periclase (magnesia), Pd substituting for Mg (Pd_Mg), charge -1, spin 1/2, about D4h symmetry, nucleus: Mg with 6 O at 1.92 to 2.13 Å, 4.3 Å from the atom with the most spin, mean of 2 alike | DD-PBE0 on HSE06 geometries (remark: the isotropic part lacks core polarization) | ²⁵Mg Fermi contact term a_iso: 0.45 MHz | anisotropic ²⁵Mg hyperfine coupling constant b (A∥ = a + 2b): -0.03 MHz
NH2/NH-terminated β-Si3N4(0001) (6.0 and 6.0 nm⁻², respectively), reaction N-H* + TiCp(NMe2)3 → N-Ti(C5H5)(NMe2)2* + HNMe2 (first ligand exchange), 1.50 nm² cell | r2SCAN+rVV10 (remark: so low a frequency is only rough) | lower bound on the imaginary frequency of the transition state: 164 cm-1
gas-phase reaction RhCp(CO)(NCMe) → RhCp(NCMe) + CO, NCMe: acetonitrile | a collision-limit estimate on PBE0-D3(BJ) (remark: not checked against measurements) | upper-bound log10 k(p→∞) at 300 °C, with k in s⁻¹: -1.2 | upper-bound log10 k(p→∞) at 400 °C, with k in s⁻¹: 1.7
gaseous SbCl3(thf)⁻, doublet, in loosely held pieces, anion of: trichloro(tetrahydrofuran)antimony | ωB97X-D3(BJ) | shortest d(Sb–Cl): 2.368 Å | distance between Sb and O: 4.714 Å